compound	space group	system	theory	remark	electron affinity [eV]	observed
cubic calcium fluoride(311) surface	-	slab thickness = 6.5 Å	DFT-LDA	-	2.31	-
hexagonal delafossite CuYO2(11-20) surface	-	slab thickness = 7.0 Å	GGA-PBEsol	-	1.92	-
magnesium cadmium zinc selenide (MgCdZn2Se4)	Cm, No. 8	(010) facet, slab thickness = 8.2 Å	HISS	-	3.53	-
SnAgBaNaSe4(100) surface	I-4, No. 82	slab thickness = 3.7 Å	r2SCAN meta-GGA	-	3.77	-
yttrium lutetium scandium oxide (Y2LuScO6)	P-6m2, No. 187	(11-20) facet, slab thickness = 7.2 Å	r2SCAN meta-GGA	-	1.50	-
sodium nickelate(010) surface	P2_1/c, No. 14	slab thickness = 13.5 Å	GGA-PBEsol	-	3.67	-
cesium indium bromide (CsInBr3)	Fm-3m, No. 225	(110) facet, slab thickness = 12.1 Å	HSE06 hybrid DFT	-	4.25	-
YSr2SbO6(11-20) surface	R-3, No. 148	slab thickness = 11.7 Å	HSE06 hybrid DFT	-	2.54	-
magnesium beryllium zinc telluride (MgBeZn2Te4)	P3m1, No. 156	(11-20) facet, slab thickness = 4.2 Å	HISS	-	2.57	-
cesium gold bromide (Cs5AuBr4)	I4/mmm, No. 139	(001) facet, slab thickness = 18.0 Å	r2SCAN meta-GGA	-	1.75	-
ScSb5Se6Te3	Cm, No. 8	free-standing 2D crystal, number of layers: 1	r2SCAN+D3(BJ)	doubtful	3.77	-
rubidium calcium bromide (Rb2CaBr4)	C2/m, No. 12	(001) facet, slab thickness = 8.1 Å	GGA-PBEsol	-	1.52	-
AlIn4P4Sb(11-20) surface	Cm, No. 8	slab thickness = 4.2 Å	HLE17	-	4.35	-
cesium sodium titanium chloride (Cs2NaTiCl6)	Fm-3m, No. 225	(110) facet, slab thickness = 10.9 Å	HSE06 hybrid DFT	-	3.58	-
cesium hexafluoroiodate(V)	R-3, No. 148	(11-20) facet, slab thickness = 12.2 Å	GGA-PBEsol	-	3.57	-
elpasolite CrNaK2F6(110) surface	-	slab thickness = 5.8 Å	GGA-PBEsol	-	2.20	-
perovskite RuYO3(001) surface	-	slab thickness = 5.1 Å	HSE06 hybrid DFT	-	3.82	-
lithium zinc chloride (LiZnCl3)	-	neutral vacant Cl site (2-fold site) in a sheet, cell size N_atoms = 40	GGA-PBEsol	-	5.07	-
PtHf2S3Se3	Cm, No. 8	free-standing 2D crystal, number of layers: 1	r2SCAN+D3(BJ)	-	4.76	-
Ga2In3PAs4(010) surface	Cm, No. 8	slab thickness = 6.2 Å	HSE06 hybrid DFT	-	4.41	-
ordered Rb0.5Li0.5Cl(100) surface	P4/nmm, No. 129	slab thickness = 7.1 Å	r2SCAN meta-GGA	-	1.04	-
ordered Sn0.8Ge0.2Te(11-20) surface	R-3m, No. 166	slab thickness = 6.6 Å	HISS	doubtful: the cells may differ in a second way, such as a distortion that only some of them made, so their differences needn't come from the stated change	4.37	-
chalcopyrite copper gallium selenide(110) surface	-	slab thickness = 5.9 Å	rSCAN	-	4.78	CuGaSe2 (I-42d): electron affinity 4 eV
ScSeS	P-1	(100) surface, 11.2 Å film	HSE06 hybrid DFT	-	3.47	-
copper vanadium fluoride (CuV2F12)	P-1, No. 2	free-standing 2D crystal, 2L	rVV10	-	7.52	-
CoAsO4	C2/m, No. 12	free-standing 2D crystal, number of layers: 1	r2SCAN+D3(BJ)	-	5.69	-
gold gallium selenide (AuGaSe2)	I-42m, No. 121	(101) facet, slab thickness = 5.1 Å	HISS	-	3.82	-
barium magnesium sulfide (BaMg2S3)	Immm, No. 71	(010) facet, slab thickness = 10.3 Å	HSE06 hybrid DFT	-	2.45	-
ZrTi2SnSe8	-	neutral Ti vacancy in a sheet, 24-atom cell	r2SCAN meta-GGA	-	5.54	-
vanadium gallium oxide (VGaO3)	P6_3/mmc, No. 194	(10-10) facet, slab thickness = 10.9 Å	r2SCAN meta-GGA	-	4.15	-
MgAl2Se4	-	In substituting for Al in a sheet, 1 in 8	DFT-LDA	-	4.26	-
ZrLaSbO6(11-20) surface	P312, No. 149	slab thickness = 8.1 Å	GGA-PBEsol	-	4.12	-